Computed values

* a-HfO2 with a surface OH coverage of 6.7 per nm², reaction [C2H4S2]H* + Hf(NMe2)4 → [C2H4S2]Hf(NMe2)3* + HNMe2 (Hf(NMe2)4 = tetrakis(dimethylamido)hafnium) at a full inhibitor layer of 1,2-ethanedithiol (bound by ethanedithiol + OH* → C2H5S2* + H2O; 3.3 per nm²), less one molecule per cell,, 1.19 nm² supercell, gas pressure 10 Pa: transition-state theory on HSE06-D3(BJ)//r²SCAN+rVV10 (remark: not checked against measurements; one patch of a glass that a learned potential made; with estimated vibrations) log10 of the net turnover frequency in s⁻¹ at 150 °C, neglecting competing reactions -0.4, log10 of the net turnover frequency in s⁻¹ at 250 °C, neglecting competing reactions -1.8, log10 of the net turnover frequency in s⁻¹ at 350 °C, neglecting competing reactions -2.7